1. amorphous SiO2 with 4.1 OH per nm², bis(ethylcyclopentadienyl)ruthenium adsorbed on a full inhibitor layer of benzotriazole (bound by benzotriazole + OH* → C6H4N3* + H2O; 2.1 per nm²), less one molecule per cell,, 1.45 nm² cell, gas at 10 Pa: transition-state theory on rev-vdW-DF2//r²SCAN+rVV10 (remark: not checked against measurements; a better pose may have been missed; one patch of a glass that a learned potential made; the reference layer relaxed to a lower form; the slab has a lower form; with estimated vibrations) base-10 logarithm of the equilibrium fractional coverage of the intact adsorbate at 250 °C, without reactions -7.5
2. bare Ru(0001) slab, MoCl5 adsorbed on a full inhibitor layer of butylphosphonic acid (bound by BuPO3H2 → PC4H10O3* + ½ H2; 5.7 per nm²), 1.57 nm² supercell, gas pressure 10 Pa: transition-state theory on optB88-vdW//r²SCAN+rVV10 (remark: not checked against measurements; each molecule is taken to wait as the bound ion; the adsorbed precursor is ionized, so this holds only at about one per cell; the reference layer relaxed to a lower form; with estimated vibrations) base-10 logarithm of the equilibrium fractional coverage of the intact adsorbate at 400 °C, without reactions -0.5
3. amorphous Si₃N₄ surface with 4.3 NH₂ nm⁻² and 4.3 NH nm⁻², HfCl4 adsorbed on a full inhibitor layer of acetylacetone (enol) (bound by Hacac + NH2* → C5H7O2* + NH3; 3.4 per nm²), 1.16 nm² supercell, gas pressure 10 Pa: transition-state theory on rev-vdW-DF2//r²SCAN+rVV10 (remark: not checked against measurements; one patch of a glass that a learned potential made; the slab has a lower form; with estimated vibrations) base-10 logarithm of the equilibrium fractional coverage of the intact adsorbate at 250 °C, without reactions -2.2
4. a-HfO₂ with a surface OH coverage of 6.7 per nm², HfCl4 adsorbed on a full inhibitor layer of aniline (bound by aniline + OH* → C6H6N* + H2O; 4.2 per nm²), 1.19 nm² supercell, gas pressure 10 Pa: transition-state theory on ωB97M-V//r²SCAN+rVV10 (remark: not checked against measurements; one patch of a glass that a learned potential made; with estimated vibrations) base-10 logarithm of the equilibrium fractional coverage of the intact adsorbate at 250 °C, without reactions -8.0
5. clean TiN(100) surface, TiCl4 adsorbed on a full inhibitor layer of acetylacetone (enol) (bound by Hacac → C5H7O2* + ½ H2; 3.4 per nm²), 1.78 nm² supercell, gas pressure 10 Pa: transition-state theory on rev-vdW-DF2//r²SCAN+rVV10 (remark: not checked against measurements; the adsorbed precursor is ionized, so this holds only at about one per cell; with estimated vibrations) base-10 logarithm of the equilibrium fractional coverage of the intact adsorbate at 250 °C, without reactions -5.5
6. bare Cu(111) slab, methoxo(methyl)bis(methylcyclopentadienyl)hafnium adsorbed on a full inhibitor layer of acetylacetone (enol) (bound by Hacac → C5H7O2* + ½ H2; 2.7 per nm²), 1.48 nm² supercell, gas pressure 10 Pa: transition-state theory on rev-vdW-DF2//r²SCAN+rVV10 (remark: not checked against measurements; the inhibitors move aside, over an unknown barrier; with estimated vibrations) base-10 logarithm of the equilibrium fractional coverage of the intact adsorbate at 250 °C, without reactions -10.6
7. bare Mo(110), MoCl5 adsorbed on a full inhibitor layer of butyl(dimethylamino)dimethylsilane (bound by SiMe2(nBu)(NMe2) → SiC8H20N* + ½ H2; 2.0 per nm²), 1.54 nm² cell, gas at 10 Pa: transition-state theory on rev-vdW-DF2//r²SCAN+rVV10 (remark: not checked against measurements; the adsorbed precursor is ionized, so this holds only at about one per cell; with estimated vibrations) base-10 logarithm of the equilibrium fractional coverage of the intact adsorbate at 400 °C, without reactions 0.0
8. Mo(C₆H₆)* on a-Al₂O₃ (7.2 OH/nm², formed via Mo(C₆H₆)₂ → Mo(C₆H₆)* + C₆H₆), H2 adsorbed, 1.11 nm² supercell, gas pressure 10 Pa: transition-state theory on HSE06-D3(BJ)//r²SCAN+rVV10 (remark: not checked against measurements; one patch of a glass that a learned potential made; the precursor's own reaction is doubtful; the slab has a lower form) base-10 logarithm of the equilibrium fractional coverage of the intact adsorbate at 250 °C, without reactions -7.4
9. a-Ta₂O₅ with a surface OH coverage of 4.7 per nm², H2O adsorbed on a full inhibitor layer of bis(dimethylamino)dimethylsilane (bound by SiMe2(NMe2)2 + H* → SiC4H12N* + C2H7N; 3.1 per nm²), 1.27 nm² supercell, gas pressure 10 Pa: transition-state theory on ωB97M-V//r²SCAN+rVV10 (remark: r2SCAN+rVV10 missed its lab check on layers' densities and losses; one patch of a glass that a learned potential made; the slab has a lower form) base-10 logarithm of the equilibrium fractional coverage of the intact adsorbate at 250 °C, without reactions -5.1
10. bare W(110), bis(ethylbenzene)molybdenum adsorbed on a full inhibitor layer of trimethoxy(propyl)silane (bound by Si(nPr)(OMe)3 → SiC5H13O2* + CH2O* + ½ H2; 2.0 per nm²), 1.48 nm² cell, gas at 10 Pa: transition-state theory on r²SCAN+rVV10 (remark: not checked against measurements; the reference layer relaxed to a lower form; with estimated vibrations) base-10 logarithm of the equilibrium fractional coverage of the intact adsorbate at 250 °C, without reactions -7.0
11. amorphous InGaZnO4 with 6.9 OH per nm², HfCl4 adsorbed on a full inhibitor layer of aniline (bound by aniline + OH* → C6H6N* + H2O; 4.3 per nm²), less one molecule per cell,, 1.16 nm² cell, gas at 10 Pa: transition-state theory on optB88-vdW//r²SCAN+rVV10 (remark: not checked against measurements; one patch of a glass that a learned potential made; the slab has a lower form; with estimated vibrations) base-10 logarithm of the equilibrium fractional coverage of the intact adsorbate at 250 °C, without reactions -2.2